Simulation summary

compound; space group; case; functional; result
HfZrTi₂Si₈; Amm2; +2% biaxial strain in the (001) plane; AM05; DOS within ~0.4 eV of E_F 0.297 states/eV per atom
CdSnS2; R-3m; -; PBE; "isotropic shear modulus μ (Hill approximation) 26.66 GPa; E_VRH 70.00 GPa; elastic tensor component C11 99.87 GPa; elastic tensor component C12 46.31 GPa; elastic tensor component C13 45.73 GPa"
WSeTe; Pm; +2% biaxial strain in the (001) plane, other dimensions held; r2SCAN; DOS within ~0.4 eV of E_F 0.264 states/eV per atom
CaZn₃O₄; Amm2; -; WC; bulk modulus B_0 121 GPa